crystal & symmetry & functional & remark & magnetic moment per atom [μB per atom] \\
\hline
Al3 Cr1 O6 & R$\bar{3}$ & DFT-PBE & - & 0.00 \\
Hg1 N4 P2 & Ama2 & r²SCAN+rVV10 & - & 0.00 \\
Fe1 Li1 Ni1 O8 V2 & Cm & r²SCAN+U & - & 0.00 \\
Cs1 Se4 Sn1 V1 & P2$_1$ & r²SCAN+rVV10 & - & 0.00 \\
rhombohedral LN & R3c & DFT-HSE06 & - & 0.00 \\
C1 Cl3 N1 & Cmc2$_1$ & r²SCAN+D4 & - & 0.00 \\
Fe1 O5 Zn4 & Aem2 & r²SCAN+U & - & 0.00 \\
Cd3 I1 Sb1 Se4 & P6$_3$mc & r²SCAN+D4 & - & 0.00 \\
Tl2Cu3FeSe4 & P42/mcm & r²SCAN+rVV10 & - & 0.00 \\
LiBO$_2$ (lithium metaborate) & P2$_1$ & r²SCAN+rVV10 & - & 0.00 \\
WO$_3$ (tungsten(VI) oxide) & I23 & r²SCAN+D4 & - & 0.00 \\
Cl6 Cs2 Ta1 & Fm$\bar{3}$m & r²SCAN+rVV10 & - & 0.11 \\
CuHgF4 & I4/mcm & DFT-r2SCAN & - & 0.00 \\
CsAuF$_6$ (cesium hexafluoroaurate) & R$\bar{3}$ & DFT-r2SCAN & - & 0.00 \\
Sc3PbC & Pm-3m & DFT-PBE & - & 0.00 \\
ordered CoSb$_{1.25}$As$_{0.75}$ & P1 & DFT-r2SCAN & - & 0.00 \\
B1 Na1 S4 Ta3 & Pm & DFT-r2SCAN & - & 0.00 \\
Be15 Co8 Hf6 & Fm$\bar{3}$m & DFT-r2SCAN & the magnetic order is undecided & 0.00 \\
Ba1 Fe1 H7 K1 & P$\bar{4}$2$_1$m & DFT-r2SCAN & - & 0.00 \\
K1 Mn1 Ni1 S2 & P4/nmm & DFT-r2SCAN & the magnetic order is undecided & 0.26 \\
Ni4 Pt3 Ti1 V2 & Cm & DFT-r2SCAN & - & 0.00 \\
K1 S3 Ta1 & Pnma & r²SCAN+rVV10 & - & 0.00 \\
ScAlO3 perovskite & Pnma & DFT-PBE & - & 0.00 \\
Sc2 Si2 V1 & Immm & DFT-PBE & - & 0.49 \\
B1 Be1 F5 & Cmc2$_1$ & DFT-r2SCAN & - & 0.00 \\
TlGaSe$_2$ (thallium gallium diselenide) & I4/mcm & r²SCAN+rVV10 & - & 0.00 \\
Na5Li4Bi5S12 & P3m1 & r²SCAN+rVV10 & - & 0.00 \\
CdPtF6 & R-3 & r²SCAN+rVV10 & - & 0.00 \\
Ga1 Ir1 Li2 & R$\bar{3}$m & DFT-r2SCAN & - & 0.00 \\
Cs2SrSn4 & C2/m & DFT-r2SCAN & - & 0.00 \\
Ga6 U4 Zn7 & Im$\bar{3}$m & DFT-PBE & - & 0.00 \\
Cr1 F6 Tl2 Zn1 & P4/mmm & r²SCAN+U & - & 0.00 \\